First-principles data

Compound & System & Functional & Remark & ΔE_seg from a bulk Cu interstitial site (negative = attractive) [eV] \\
\hline
N at the Σ13 (431)[-111] symmetric tilt grain boundary in fcc Cu & substituting for Cu on the boundary plane, one solute atom per 0.98 nm² & r²SCAN & this method missed its lab check; the solute relaxes over 1 Å off that site & -0.72 \\